{"compound": "HF adsorbed on the Ru(0001) surface precovered with 9.8 × 10^14 F atoms/cm²", "system": "surface cell area 1.02 nm²", "method": "RPBE//rev-vdW-DF2", "remark": "the same calculation in rev-vdW-DF2 missed its lab check on clean surfaces; an adsorbed state may be short-lived; it binds differently on the clean surface", "change in adsorption energy from the clean surface (positive if weaker) [eV]": -0.29}
{"compound": "aqueous reaction of H2SO4 with Si(NH2)3–NHSiH3 (a molecular model of silicon nitride) to cleave the Si–N linkage", "system": "associative mechanism, 3 additional explicit waters, preformed etchant complex at 1 mol/L", "method": "B3LYP-D4/C-PCM", "remark": "this method missed its lab check; probably overstates the barrier, as another protonated group would leave first; ωB97M-V's Si-N barriers are far below those from measured etch rates", "Gibbs energy rise at 25 °C (between the two points that set ωB97M-V's barrier) [kJ/mol]": 45.4}
{"compound": "the gas-phase silylation Al(CH3CH(CH3)O)(CH3)2 + SiH4 → Al(SiH3)(CH3)2 + CH3CH(CH3)OH", "method": "PBE0-D3(BJ)//ωB97X-D3(BJ)", "remark": "not checked against measurements", "reaction enthalpy at 298 K [kJ/mol]": 127.9}
{"compound": "gas-phase dissociative electron attachment e⁻ + tfac → CH3C(O)CHCCF3⁻ + O", "system": "parent molecule: the neutral radical of the trifluoroacetylacetonato ligand", "method": "B2GP-PLYP-D3(BJ)//ωB97X-D3(BJ)", "remark": "not checked against measurements", "thermochemical threshold energy at 0 K [eV]": 2.67}
{"compound": "amorphous In-Ga-Zn-O (In:Ga:Zn = 1:3:2)", "system": "O atom (neighbours Ga at 1.93 Å (which has 4 O), Ga at 1.96 Å (3 O), Ga at 2.01 Å (4 O), In at 2.41 Å (5 O); 2.36 Å from the defect) at an O vacancy (charge 0; the missing O was bonded to 3 Ga; nearest metals Ga at 1.4 Å, Ga at 1.7 Å, Ga at 2.1 Å, Ga at 3.5 Å and Ga at 3.5 Å), broadening of 1 eV, energy axis shifted so the ZnO peak matches experiment", "method": "r2SCAN with a full core hole", "remark": "such values missed their lab check; a learned potential made the glass", "onset of the O K-edge absorption (where the cross-section reaches 0.25 Mb) [eV]": 532.60, "centroid of the O K-edge absorption (over 528 to 548 eV) [eV]": 538.46, "peak energy of the O K-edge absorption (1st of 3 peaks) [eV]": 533.8, "peak energy of the O K-edge absorption (2nd of 3 peaks) [eV]": 536.4, "peak energy of the O K-edge absorption (3rd of 3 peaks) [eV]": 538.4}
{"compound": "amorphous In-Ga-Zn oxide (In:Ga:Zn = 2:1:1)", "system": "Zn atom (neighbours O at 1.92, 1.93, 2.01 and 2.02 Å; nearest metal Zn at 2.83 Å; 2.23 Å from the defect) at interstitial H (charge +1; as a hydroxyl; nearest metals Zn at 2.2 Å, Ga at 2.4 Å, Zn at 2.4 Å, In at 2.6 Å and In at 2.8 Å)", "method": "HSE06 ΔSCF on r2SCAN geometries", "remark": "not checked against measurements; a learned potential made the glass; without the cell's charged background, about 0.2 eV higher per unit of positive charge", "core-level Zn 2p binding-energy shift (relative to its element's mean in the defect-free film) [eV]": 0.25}
{"compound": "Br⁻ production by DEA to gas-phase CBr3I with CBr2I as the neutral fragment", "method": "r2SCAN-D4//ωB97X-D3(BJ)", "remark": "not checked against measurements", "thermochemical threshold energy at 0 K [eV]": -1.26}
{"compound": "an extra Ru atom in amorphous Zn2SiO4", "system": "charge 0, mean over cells", "method": "r²SCAN", "remark": "a learned potential made the glass; charge or spin leaves the guest in some cells; an electronic state is unsure", "Bader charge of Ru (at the transition state of migration) [e]": 0.62, "net spin moment (at the transition state of migration) [μB]": 0, "distance from Ru to its nearest atom (at the transition state of migration) [Å]": 2.05, "strain energy of the glass (at the transition state of migration) [eV]": 3.42}
{"compound": "NaTl", "space_group": "Cmcm", "system": "r2SCAN structure, axes c < b < a", "method": "r²SCAN", "ballistic conductance per area (across the (001) plane) [×10¹⁵ S/m²]": 0.505, "ballistic conductance per area (across the (100) plane) [×10¹⁵ S/m²]": 0.255, "ballistic conductance per area (across the (010) plane) [×10¹⁵ S/m²]": 0.525, "ballistic conductance per area (across the (110) plane) [×10¹⁵ S/m²]": 0.455, "ballistic conductance per area (across the (101) plane) [×10¹⁵ S/m²]": 0.484, "ballistic conductance per area (across the (011) plane) [×10¹⁵ S/m²]": 0.497}
{"compound": "Ni4ZrP2", "space_group": "P4_2/mnm", "system": "geometry optimized at the r²SCAN level", "method": "LAK", "ballistic conductance per area (across the (001) plane) [×10¹⁵ S/m²]": 0.679, "ballistic conductance per area (across the (100) plane) [×10¹⁵ S/m²]": 0.588, "ballistic conductance per area (across the (110) plane) [×10¹⁵ S/m²]": 0.606, "ballistic conductance per area (across the (101) plane) [×10¹⁵ S/m²]": 0.658, "ballistic conductance per area (across the (111) plane) [×10¹⁵ S/m²]": 0.641}
{"compound": "gas-phase reaction BHEt2 → BEt2 + H", "method": "a collision-limit estimate on ωB97M-V//PBE0-D3(BJ)", "remark": "not checked against measurements", "log10 of an upper bound on the high-pressure rate constant in s⁻¹ (200 °C)": -31.5, "log10 of an upper bound on the high-pressure rate constant in s⁻¹ (300 °C)": -23.1, "log10 of an upper bound on the high-pressure rate constant in s⁻¹ (400 °C)": -17.1}
{"compound": "aqueous half-reaction [MoOCl(OH)3(H2O)]⁻ + e⁻ ⇌ [MoCl(OH)5]²⁻", "method": "ωB97M-V/C-PCM//B3LYP-D4 with no outer waters and a literature proton hydration energy", "remark": "the same calculation in ωB97M-V/SMD missed its lab check", "standard reduction potential vs SHE [V]": -1.15}
{"compound": "the gas-phase silylation B(CH3)3 + Si2H6 → CH3B(CH3)SiH3 + SiH3CH3", "method": "CCSD(T)//ωB97X-D3(BJ)", "remark": "not checked against measurements", "reaction enthalpy at 298 K [kJ/mol]": 29.2}
{"compound": "TaSi2", "space_group": "P6_222", "system": "platinum diffusing by the vacancy mechanism, substitutional on the Ta site, paired with V_Ta", "method": "optB86b-vdW on r2SCAN geometries", "remark": "the same calculation in r2SCAN missed its lab check; an upper bound", "activation energy of diffusion at a fixed vacancy concentration [eV]": 5.16}
{"compound": "IrO2 adsorbed on Ir(111)", "method": "detailed balance with unit sticking on r2SCAN+rVV10//rev-vdW-DF2", "remark": "the same calculation in rev-vdW-DF2 missed its lab check on binding energies", "log10 of the desorption rate constant in s⁻¹ (200 °C)": -30.9, "log10 of the desorption rate constant in s⁻¹ (300 °C)": -22.5, "log10 of the desorption rate constant in s⁻¹ (400 °C)": -16.6}
{"compound": "gas-phase reaction NbBr3 → NbBr2 + Br", "method": "a collision-limit estimate on CCSD(T)//PBE0-D3(BJ)", "remark": "not checked against measurements", "log10 of an upper bound on the high-pressure rate constant in s⁻¹ (200 °C)": -22.6, "log10 of an upper bound on the high-pressure rate constant in s⁻¹ (300 °C)": -15.8, "log10 of an upper bound on the high-pressure rate constant in s⁻¹ (400 °C)": -11.1}
{"compound": "Ag", "space_group": "Fm-3m", "system": "[110] tensile deformation with full transverse and shear relaxation", "method": "r²SCAN", "remark": "this method missed its lab check", "ideal tensile strength (first peak of the true stress) [GPa]": 2.67, "ratio of the ideal strength to the Young's modulus": 0.035}
{"compound": "amorphous AlF3", "system": "reaction Al(hfac)2* + F* + Hhfac(g) → Al(hfac)3* + HF(g) at a top Al atom (originally bonded to 5 F), 1.39 nm² cell", "method": "RPBE//r2SCAN+rVV10", "remark": "not checked against measurements; a state may be metastable; crowded by its periodic images; one site of one small amorphous model", "reaction energy of the ligand's uptake [eV]": 1.63}
{"compound": "reaction Mo((CH3)3CN)2(N(CH3)2)2* → Mo((CH3)3CN)2(N(CH3)2)* + N(CH3)2* on Mo(110) precovered with 1.1 (CH3)3CN per nm²", "system": "surface cell area 1.75 nm²", "method": "optB88-vdW//rev-vdW-DF2", "remark": "the same calculation in rev-vdW-DF2 missed its lab check on clean surfaces' barriers; the barrier may be far too high, as the top wasn't joined to the reactant; no saddle, as the path falls straight to the products", "energy of the proposed path's top relative to the gas-phase reactant [eV]": -3.97}
{"compound": "hydroxylated monoclinic HfO2(-111), with 2.3 terminal OH and 2.3 bridging OH per nm²", "system": "surface Hf atom (bonded to 6 O, and to F of the adsorbate; 1.6 Å below the adsorbate-free surface's top heavy atom; one of 2 alike) beside intact adsorbed SiF4, coverage 0.76 per nm²", "method": "r2SCAN ΔSCF on r2SCAN+rVV10 geometries", "remark": "its lab check passed, but had no case like this; its calibration, in a metal, may not carry over; less sure for a transition metal in a compound", "core-level Hf 4f7/2 binding energy (from the vacuum level of the adsorbate-free surface, calibrated to one measured line) [eV]": 21.65}
{"compound": "a-InGaZnO4 (cooling rate 3 K/ps)", "system": "Ga atom (bonded to 4 O; 3.98 Å from the defect) at an O vacancy (charge 0; the missing O was bonded to 2 Ga and 1 Zn; nearest metals Ga at 1.4 Å, Zn at 1.4 Å, Ga at 2.1 Å, Zn at 3.5 Å and Zn at 3.6 Å)", "method": "HSE06 on r2SCAN geometries", "remark": "such values missed their lab check; a learned potential made the glass", "quadrupole coupling C_Q of ⁷¹Ga [MHz]": -9.1}
{"compound": "the reaction MoO(NH3)(OH)* → MoO(H2O)(NH2)* on Mo/N-terminated β-Mo2N(001)", "method": "RPBE//rev-vdW-DF2", "remark": "this method puts whole depositions too far uphill", "reaction energy (each species adsorbed separately) [eV]": 0.47}
{"compound": "amorphous In-Ga-Zn-O (In:Ga:Zn = 1:1:2)", "system": "O atom (bonded to 1 In and 3 Zn; 2.40 Å from the defect) at interstitial H (charge -1; as a hydroxyl; nearest metals Zn at 2.3 Å, Zn at 2.5 Å, Zn at 2.6 Å, In at 2.9 Å and Zn at 2.9 Å)", "method": "HSE06 on r2SCAN geometries", "remark": "such values missed their lab check; a learned potential made the glass; it may ionize in a larger cell; metals trap two of the electrons, and in HSE06 such forms are almost never as stable as charge +1; includes a lasting rearrangement of the glass", "quadrupole coupling C_Q of ¹⁷O [MHz]": 1.55}
{"compound": "amorphous In-Ga-Zn oxide (In:Ga:Zn = 10:1:1)", "system": "O atom (bonded to 4 In; 3.49 Å from the defect) at interstitial H (charge -1; as a hydroxyl; nearest metals In at 2.6 Å, In at 2.6 Å, In at 2.8 Å, In at 2.9 Å and In at 3.0 Å)", "method": "LAK on r2SCAN geometries", "remark": "such values missed their lab check; a learned potential made the glass; it may ionize in a larger cell; metals trap two of the electrons, and in HSE06 such forms are almost never as stable as charge +1; includes a lasting rearrangement of the glass", "quadrupole coupling C_Q of ¹⁷O [MHz]": -1.73}